Computed values

crystal; symmetry; system; method; remark; result
(101)-oriented α-cristobalite SiO2 with 4.9 single surface silanol groups per square nanometer; -; "etch step (*O)2SiCl2 + HCl(g) → (*O)SiCl3 + *OH (HCl breaking the Si-O back bond; once the site has reacted with 1 HCl), 1.63 nm² surface cell"; RPBE//r2SCAN+rVV10; r2SCAN+rVV10 missed its lab check on barriers; "E_act (adsorbed reactants → TS) 1.85 eV; TS energy relative to isolated reactants 1.75 eV; reverse activation energy 0.66 eV"
the aqueous reaction SiF3(Si(GeH3)3) + H2O → SiF3(OH) + SiH(GeH3)3; -; undissociated molecules at 1 mol/L in pure water, no explicit solvent; DLPNO-CCSD(T)/CBS//B3LYP-D4 plus ωB97M-V/SMD solvation; checked against only a few measurements; reaction free energy at 25 °C -103.8 kJ/mol
rhombohedral YOF; #166; nitrogen incorporated on the oxygen sublattice; DD-RSH-CAM; this charge state isn't settled; "nearest-neighbor N-O distance (charge state +5) 1.21 angstrom; displacement of N from the lattice site in charge state +5 1.37 angstrom; nearest-neighbor N-O distance (charge state +4) 1.30 angstrom; displacement of N from the lattice site in charge state +4 2.48 angstrom; nearest-neighbor N-O distance (charge state +2) 1.38 angstrom; displacement of N from the lattice site in charge state +2 0.49 angstrom"
bare Si0.5Ge0.5(100), with buckled dimers (p(2×2)); -; recoil ejection of Si from the surface, kick along the outward normal to the Si atom, which has 3 Si-Ge and 1 Si-Si bonds to the surface and lies 1.55 Å below the highest atom, 1.22 nm² cell at 0 K; r2SCAN molecular dynamics; "not checked against measurements; it probably has to squeeze past another atom; from the kinematics of one elastic head-on hit from behind, so not a sputtering threshold"; "He ion energy required to give the threshold recoil in a head-on elastic collision 21.6 eV; Ne ion energy required to give the threshold recoil in a head-on elastic collision 9.69 eV; Ar ion energy required to give the threshold recoil in a head-on elastic collision 9.73 eV; Kr ion energy required to give the threshold recoil in a head-on elastic collision 12.5 eV; Xe ion energy required to give the threshold recoil in a head-on elastic collision 16.2 eV; min. e-beam energy for threshold recoil 109 keV"
a-InGaZnO4 with 6.9 surface OH sites per nm²; -; "band of the bend of OH bonded to Ga and In (the higher in wavenumber of 2 such; one mode per cell) at the reacting site after the step O-SiH3* + H2O → O-SiH2(OH)* + H2 (earlier: SiH3(NiPr2) binds at O-H and loses NiPr2 as HNiPr2), cell area 1.2 nm²"; r2SCAN+rVV10; "not checked against measurements; one small patch, and a learned potential made the glass; the product may have lower forms"; IR intensity per cell with the field normal to the surface 7.1 km/mol
glassy GeSe2; -; one H2O molecule, at the bottleneck of one simulation cell, centered 2.38 Å from the nearest atom of the unperturbed glass, shortest guest–host contact H···Se 2.55 Å; transition-state theory on r2SCAN+rVV10; "not checked against measurements; a learned potential made the glass; uncertain by an order of magnitude or more; a real film may be far more permeable"; "log10 of that cell's dilute-gas permeability in mol/(m s Pa) at 200 °C -15.6; log10 of that cell's dilute-gas permeability in mol/(m s Pa) at 400 °C -15.2"
CF3CCHC(CF2)O adsorbed on the Al/Cu-terminated (101) surface of θ-CuAl2; -; -; rev-vdW-DF2; -; "net Bader charge of the adsorbate -2.86 e; ΔWF on adsorption, 1.88 nm² per adsorbate 0.44 eV; highest harmonic vibrational frequency of the adsorbate 3053 1/cm"
hydroxyl-terminated α-Al2O3(0001), 15.3 bridging OH per nm²; -; "reaction O-H* + Co(iPr-amd)2 → O-Co(iPr-amd)* + HiPr-amd (first ligand exchange; iPr-amd = N,N'-diisopropylacetamidinato), 1.37 nm² surface cell"; r2SCAN+rVV10; "this method missed its lab check on barriers; crowded by its periodic images"; "barrier height referenced to the adsorbed state 0.44 eV; E_TS relative to separated reactants -0.81 eV; barrier for the back reaction of the adsorbed products 0.34 eV"
ZrO2:Ce (Pca2₁, Ce on 6.25% of cation sites); -; (001) thin film, in-plane biaxial strain +2%, one Zr30Ce2O64 quasirandom supercell, homogeneous ferroelectric switching along the polar/spacer layer-exchange path; DFT-PBEsol; not checked against measurements; "reaction energy of polarization switching, E_final − E_initial, without dopant rearrangement 0.0 meV per formula unit; spontaneous polarisation along c, taken as half the switched charge 43.8 μC cm⁻²"
TS1 for Ge–O cleavage by HF in the GeO2 cluster model Ge(OH)3-OGe(OH)3 in aqueous solution; -; "no further explicit waters, etchant at 1 mol/L, associative path; at this point: Ge-F forms and H transfer"; B3LYP-D4/C-PCM; -; "internuclear distance of the scissile Ge–O bond to the leaving group 1.742 angstrom; absolute value of the imaginary frequency 79 1/cm; interatomic distance r(Ge-F) for the developing bond 2.539 angstrom; angle θ between the incipient bond and the bond to the leaving group (LG) 70 degrees"
transition state for diffusion of H into the Si-terminated hexagonal MoSi2(10-11) surface; -; 1.4 H atoms per nm², between the lowest-energy surface and subsurface (depth ≤ 2.15 Å) sites; rev-vdW-DF2; -; "H vib. freq. (fixed host, lower of 2 modes ⊥ to path) 509 1/cm; higher frequency of the two H modes orthogonal to the reaction coordinate in a rigid host 1032 1/cm"
amorphous In-Ga-Zn-O (In:Ga:Zn = 2:3:1); -; Ga atom (bonded to 4 O at 1.81 to 1.87 Å) (the 2nd highest in coupling of 3 such), sample 7, generated by quenching, no defect introduced; LAK on r2SCAN geometries; "such values missed their lab check; a learned potential made the glass"; ⁷¹Ga C_Q -5.8 MHz
gaseous dichlorodimethylsilane (SiMe2Cl2); -; "Cl atom (bonded to Si; one of 2 alike), isolated molecule"; CCSD(T) with a fixed core hole on r2SCAN+rVV10 geometries; -; chemical shift ΔE_b of the chlorine 2p3/2 binding energy relative to chlorine bonded to hydrogen in HCl vapour -1.46 eV
amorphous Sc2O3; -; one N2 molecule, at one cell's bottleneck, in a ring of 4 Sc and 4 O atoms, centred 1.25 Å from the nearest atom of the undisturbed glass, closest contact N to O 2.25 Å; r2SCAN+rVV10; "not checked against measurements; a learned potential made the glass; bonds of the glass change; for the intact gas, which may also react with the glass; one of the path's saddles is unconfirmed, so the barrier may be too low; a lower path may be missing"; "percolation barrier for permeation through the glass, measured from the free gas 3.88 eV; overall diffusion barrier along the optimal minimum-energy path (MEP) through the glass, referenced to the lowest-energy site 2.89 eV; ΔZPE (permeation barrier) 0.06 eV"
hydroxylated (0001) slab of wurtzite ZnO (bridging OH: 5.6 nm⁻²); -; "O atom (in HOZn; bonded to H and Zn, and to Zn of the surface) of the adsorbed product of the step O-ZnEt* + OH → O-Zn(OH)* + Et (earlier: ZnEt2 binds at O-H and loses Et as C2H6), at a coverage of 0.92/nm²"; HSE06 ΔSCF on r2SCAN+rVV10 geometries; "its lab check passed, but had no case like this; the slab has an unscreened polarization field; the slab's own field lowers the top's lines by roughly 0.2 eV against the substrate's; the product may have lower forms"; "BE(O 1s) relative to E_vac of the surface prior to adsorption (single-line experimental calibration) 534.80 eV; O 1s chemical shift referenced to the substrate's own O 1s line 1.68 eV"
TiN; #225; calcium incorporated on the titanium sublattice; RPBE on r2SCAN geometries; not checked against measurements; defect formation energy of dissolved Ca, chemical potentials fixed by bulk Ca and bulk Ti 2.25 eV